crystal  method  remark  result
scission of surface-bound Ru(CH3)Cl3 into surface-bound RuCl3 and CH3 on Ru(0001)  harmonic transition-state theory on rev-vdW-DF2  this method missed its lab check on barriers; further bonds break past the saddle  log10 of the forward rate constant in s⁻¹ (200 °C) 8.7; log10 of the forward rate constant in s⁻¹ (300 °C) 9.5; log10 of the forward rate constant in s⁻¹ (400 °C) 10.1; log10 of the backward rate constant in s⁻¹ (300 °C, per site at unit coverages) 8.7
Langmuir–Hinshelwood step MoBr$_{4}$* + AlH$_{2}$* → AlH$_{2}$Br* + MoBr$_{3}$* on Mo(110)  harmonic transition-state theory on RPBE//rev-vdW-DF2  the barrier may be far too high, as the path may not begin at the reactant's lowest pose; only an estimate, as no saddle converged; a reactant or product has no intact minimum  log10 of the forward rate constant in s⁻¹ (200 °C, per site at unit coverages) 8.6; log10 of the forward rate constant in s⁻¹ (300 °C, per site at unit coverages) 9.2; log10 of the forward rate constant in s⁻¹ (400 °C, per site at unit coverages) 9.7